## an O vacancy holding one H in amorphous In-Ta oxide (In:Ta = 5:1), 6 sampled sites that can trap electrons, Fermi level at the conduction band minimum
r2SCAN meta-GGA results
remark: a learned potential made the glass; not checked against measurements; single trapped electrons weren't searched, and may be lower in hybrids
fraction of sites for which q = +1 is the stable charge state: 100 %

## substitutional hydrogen on an oxygen site, H_O, in amorphous indium gallium tin oxide (In:Ga:Sn = 1:1:1), 6 sampled sites that can trap electrons, Fermi level at the conduction band minimum
r2SCAN meta-GGA results
remark: a learned potential made the glass; not checked against measurements
fraction of sites for which q = +1 is the stable charge state: 100 %